Compound  Symmetry  System  Theory  Remark  Result  expt.
Zn$_{2}$Ti$_{3}$O$_{8}$  R32  -  r²SCANh  without LO-TO splitting  top zone-centre optical mode 735 cm⁻¹  -
Y$_{4}$As$_{3}$Se  Pm$\bar{3}$m  -  r2SCAN meta-GGA  -  E$_{f}$ -1.92 eV per atom  -
NiNb$_{8}$PTe$_{8}$  P2$_{1}$2$_{1}$2  -  r²SCAN+rVV10  -  max. plasma freq. 3.04 eV; plasma frequency anisotropy ω$_{p}$,max/ω$_{p}$,mid 5.7  -
palladous bromide  R$\bar{3}$  -  r2SCAN meta-GGA  -  D$_{calc}$ 5.20 g cm⁻³; decomposition energy ΔE$_{d}$ (compound minus competing phases) -66 meV atom⁻¹; atomization energy per atom 2.68 eV per atom  PdBr2 (P21/c): cohesive energy = 2.47 eV per atom (heats of formation); PdBr2 (monoclinic P2_1/c, P21/c): density = 5.35 g/cm³ (pyknometry)
YNi4Zn8  I4/mmm  -  r2SCAN meta-GGA  -  E$_{f}$ -0.31 eV per atom  -
HfZrC$_{2}$  R$\bar{3}$m  -  r2SCAN meta-GGA  -  E$_{f}$ -1.05 eV per atom  -
V$_{2}$Mn$_{3}$Fe$_{4}$Si$_{3}$  Imm2  double counting: fixed, bands: r2scan, kelvin: 600  r²SCAN+DMFT at 600 K with a fixed double counting, paramagnetic, with an assumed rate for phonons  -  dc resistivity ρ at T = 600 K (DMFT) 540 uOhm cm; paramagnetic DMFT Seebeck coefficient at 600 K -69 uV/K  -
NaLiTe$_{6}$(20$\bar{2}$1)  P3m1  -  r²SCAN+rVV10  -  surface energy σ 0.34 J/m2  -
Ca$_{2}$Ni$_{3}$O$_{8}$  C2/m  -  r²SCAN+U  -  calculated VBM–CBM gap 1.15 eV  -
Sr2Fe2O5  Ima2  (010) surface  r2SCAN meta-GGA  perhaps lowered by a distortion  surface energy σ 1.15 J/m2  -
F5RbTi(110) slab  Imma  another cut  r2SCAN meta-GGA  -  surface energy σ 0.23 J/m2  -
SrBi$_{2}$O$_{4}$  Pbam  -  r²SCAN+rVV10  -  total magnetic moment per atom 0.00 μB/atom  -
perovskite CdVO$_{3}$  Pnma  -  r²SCAN+U, with HSE06's ε∞  -  static dielectric constant κ 85.2  -
BaMgF4  Cmc21  -  r²SCAN, Reuss's bound at 300 K  -  Reuss bulk modulus K$_{R}$ at room temperature (r2SCAN) 55.6 GPa  bulk modulus = 60.65 GPa (orthorhombic, 293 K, adiabatic, Hill average of single-crystal constants, ultrasonic pulse)
TbScSe$_{2}$(01$\bar{1}$8)  R$\bar{3}$m  -  r2SCAN meta-GGA  -  work function φ 2.55 eV  -
Pb$_{3}$Sb$_{4}$O$_{9}$  R3  -  HSE06 hybrid DFT  -  atomic volume 22.0 Å3/atom  -
Zr$_{3}$TiO$_{8}$  I$\bar{4}$2m  -  HSE06 hybrid DFT  without LO-TO splitting  top zone-centre optical mode 764 cm⁻¹  -
AcRhO3  Pnma  -  r2SCAN meta-GGA  -  E$_{f}$ -2.36 eV per atom  -
AsP  P3m1  -  r²SCAN+D4  -  atomic volume 23.6 Å3/atom  -
lithium aluminium oxide  Pnma  compare: structure  PBEsol against the same structure relaxed again  -  PBEsol energy relative to the lower-energy structure in its trial report 43 meV atom⁻¹  -
Zr$_{4}$Zn  I4/mmm  -  r2SCAN meta-GGA  -  atomic volume 21.5 Å3/atom  -
C$_{16}$H$_{20}$B$_{2}$N$_{2}$  P2$_{1}$/c  -  derived from the Bethe-Salpeter equation (on r²SCAN's bands) and from G0W0 with the Bethe-Salpeter equation (from r²SCAN)  -  singlet exciton energy minus twice the triplet exciton energy -0.12 eV; E$_{T1}$ 1.49 eV  -
PdGaO2  R-3m  -  r2SCAN meta-GGA  -  compression modulus 190 GPa  -
2H-moly disulfide  P6$_{3}$/mmc  -  HSE06 hybrid DFT  -  calculated VBM–CBM gap 1.44 eV  -
Be$_{2}$SeS  I$\bar{4}$2d  -  r2SCAN meta-GGA  -  elastic shear modulus 63 GPa; Young's modulus E 153 GPa  -
Ca$_{4}$Gd$_{4}$Ti$_{4}$Ta$_{3}$NbO$_{28}$(0 1 1)  P2/m  -  r2SCAN meta-GGA  may be polar  surface energy σ 1.45 J/m2  -
stannite Cu2ZnGeS4  I-42m  -  r2SCAN meta-GGA  -  compression modulus 83 GPa  -
ScCoAl$_{2}$  Cmcm  -  r2SCAN meta-GGA  -  D$_{calc}$ 4.17 g cm⁻³; decomposition energy ΔE$_{d}$ (compound minus competing phases) 29 meV atom⁻¹; atomization energy per atom 4.49 eV per atom; DOS(E$_{F}$) 0.68 per eV per atom  -
magnesium antimonate  P4$_{2}$/mnm  -  HSE06 hybrid DFT  -  total magnetic moment per atom 0.00 μB/atom  -
NaCl-type yttrium monotelluride  -  -  DFT-LDA  -  D$_{calc}$ 6.57 g cm⁻³; decomposition energy ΔE$_{d}$ (compound minus competing phases) 38 meV atom⁻¹; DOS(E$_{F}$) 0.56 per eV per atom  -
ThSb$_{2}$O$_{7}$  Imma  -  HSE06 hybrid DFT  -  atomic volume 13.6 Å3/atom  -
La$_{3}$RhO$_{7}$  Cmcm  -  r2SCAN meta-GGA  -  E$_{f}$ -2.82 eV per atom  -